First-principles data

Within BLYP, the (112̄0) surface plane of MgZnO₂ in #156 (9.9 Å film) (remark: doubtful: it includes the strain energy of another functional's geometry) is found to have a surface energy γ of 1.04 J/m^2.

Within PBE+D3, a freestanding sheet of ZnSnBr₆ in #146 (3 layers) is found to have an IP of 7.21 eV.